Simulation summary

| Crystal | Case | Theory | Remark | Infrared intensity gained (per cell, as that of one line of the same height) [km/mol] |
|---|---|---|---|---|
| a-InGaZnO4 (6.9 OH/nm²) | gain peak (mostly the O-H stretch of hydrogen-bonded OH bonded to two Zn) in the infrared difference spectrum (after less before, reacting groups only, field normal to the surface, 20 cm-1 line width) of the step O-SiH3* + H2O → O-SiH2(OH)* + H2 (earlier: SiH3(NiPr2) binds at O-H and loses NiPr2 as HNiPr2), cell covering 1.2 square nanometres | r²SCAN+rVV10 | not checked against measurements; one small patch, and a learned potential made the glass; the product may have lower forms | 49 |
| (0001) surface of β-Si3N4 bearing 6.0 NH2 and 6.0 NH per square nanometer | gain peak (mostly the N-H stretch of hydrogen-bonded NH bonded to two Si; the lower in wavenumber of 2 such) in the infrared difference spectrum (after less before, reacting groups only, field normal to the surface, 20 cm-1 line width) of the step N-H* + SiCl4 → N-SiCl3* + HCl, cell covering 1.5 square nanometres | r²SCAN+rVV10 | not checked against measurements; the product may have lower forms | 150 |
| pristine Al(111) slab | gain peak (mostly the antisymmetric C-H stretch of CH3 bonded to N; the highest in wavenumber of 5 such) in the infrared difference spectrum (after less before, reacting groups only, field normal to the surface, 20 cm-1 line width) of the step Hf(NMe2)4 → Hf(NMe2)3* + NMe2*, cell covering 1.1 square nanometres | r²SCAN+rVV10 | not checked against measurements; the product may have lower forms | 5.8 |
| pristine Mo(110) slab | gain peak (mostly the umbrella of CH3 bonded to Si) in the infrared difference spectrum (after less before, reacting groups only, field normal to the surface, 20 cm-1 line width) of the step SiMe3(NMe2) → SiMe3* + NMe2*, cell covering 1.1 square nanometres | r²SCAN+rVV10 | not checked against measurements; the product may have lower forms | 1.4 |
| Ge(111)–H surface | gain peak (mostly the symmetric As-H stretch of AsH2 bonded to Ge) in the infrared difference spectrum (after less before, reacting groups only, field normal to the surface, 20 cm-1 line width) of the step AsH3(g) + H* → AsH2* + H2(g) (at a surface Ge atom), cell covering 1.2 square nanometres | r²SCAN+rVV10 | not checked against measurements; the product may have lower forms | 2.2 |
| pristine Ru(0001) slab | gain peak (mostly the umbrella of CH3 bonded to three Ru) in the infrared difference spectrum (after less before, reacting groups only, field normal to the surface, 20 cm-1 line width) of the step OMe* → O* + CH3* (earlier: OMe is adsorbed alone), cell covering 1.0 square nanometres | r²SCAN+rVV10 | not checked against measurements; the product may have lower forms | 19 |
| clean Si0.25Ge0.75(001)-(2×1) surface | gain peak (mostly the scissor of BH2 bonded to Si) in the infrared difference spectrum (after less before, reacting groups only, field normal to the surface, 20 cm-1 line width) of the step BH3(g) → BH2* + H* (at the two atoms of one dimer (bare Si and bare Si)), cell covering 2.5 square nanometres | r²SCAN+rVV10 | not checked against measurements; the product may have lower forms | 12 |
| alpha-cristobalite SiO2 (101) surface carrying 4.9 × 10¹⁴ single silanols/cm² | gain peak (mostly the O-H stretch of weakly hydrogen-bonded OH bonded to Si) in the infrared difference spectrum (after less before, reacting groups only, field normal to the surface, 20 cm-1 line width) of the step O-SiMe3* + ZnEt2 → O-ZnEt* + SiMe3Et (earlier: SiMe3(NMe2) binds at O-H and loses NMe2 as HNMe2), cell covering 1.6 square nanometres | r²SCAN+rVV10 | not checked against measurements; the product may have lower forms | 86 |
| bare Rh(111) | gain peak (mostly the C-O stretch of O bonded to C and Rh) in the infrared difference spectrum (after less before, reacting groups only, field normal to the surface, 20 cm-1 line width) of the step CoCp(CO)2 → Co(C5H5)(CO)* + CO*, 1.0 nm² cell | r²SCAN+rVV10 | not checked against measurements; the product may have lower forms | 16 |
| hydroxylated wurtzite ZnO(0001) surface at a bridging OH coverage of 5.6 nm⁻² | gain peak (mostly the O-H stretch of weakly hydrogen-bonded OH bonded to three Zn) in the infrared difference spectrum (after less before, reacting groups only, field normal to the surface, 20 cm-1 line width) of the step O-H* + MoO2Cl2 → O-MoO2Cl* + HCl, cell covering 1.1 square nanometres | r²SCAN+rVV10 | not checked against measurements; the slab has an unscreened polarization field; the product may have lower forms | 9.1 |
| clean Si(111)-2×2 with adatoms | gain peak (mostly the symmetric C-H stretch of CH3 bonded to Si) in the infrared difference spectrum (after less before, reacting groups only, field normal to the surface, 20 cm-1 line width) of the step SiH3CH3(g) → SiH2CH3* + H* (at an adatom and the nearest rest atom (bare Si and bare Si)), cell covering 1.5 square nanometres | r²SCAN+rVV10 | not checked against measurements; the product may have lower forms | 1.3 |
| MgO(111) surface carrying 13.1 bridging OH groups per nm² | gain peak (mostly the O-H stretch of hydrogen-bonded OH bonded to three Mg) in the infrared difference spectrum (after less before, reacting groups only, field normal to the surface, 20 cm-1 line width) of the step O-H* + HfCl4 → O-HfCl3* + HCl, cell covering 0.9 square nanometres | r²SCAN+rVV10 | not checked against measurements; the product may have lower forms | 260 |
| hydroxyl-terminated monoclinic HfO2(-111) with 2.3 terminal and 2.3 bridged OH per nm² | gain peak (mostly the O-H stretch of OH bonded to Hf and Mo) in the infrared difference spectrum (after less before, reacting groups only, field normal to the surface, 20 cm-1 line width) of the step O-MoF5* + H2O → O-MoF4(OH)* + HF (earlier: MoF6 binds at O-H and loses F as HF), cell covering 1.3 square nanometres | r²SCAN+rVV10 | not checked against measurements; other bonds also changed, which the equation doesn't show; the product may have lower forms | 27 |